First-principles data

Task: estimate the r2SCAN+rVV10 result for a wurtzite-type AlN(0001) layer contacted on both sides by grounded MoSi2(110) electrodes (8 cation planes thick, tetragonal MoSi2 strained to fit the film, abrupt single-domain model, polarized from bottom to top, with one N vacancy in the outermost layer at the bottom interface, one per 75 Å², neutral cell, planes counted from the interface that the polarization points away from) (remark: not checked against measurements; an electrode reconstructed).
Answer: layer-resolved defect-induced band shift vs. E_F (cation layer 7) -0.03 eV and layer-resolved defect-induced band shift vs. E_F (cation layer 8) 0.00 eV